DFT results

Task: estimate the an optimally tuned hybrid with spin-orbit coupling result for β-strontium cyanamide (r2SCAN-optimized structure).
Answer: calculated band gap 5.83 eV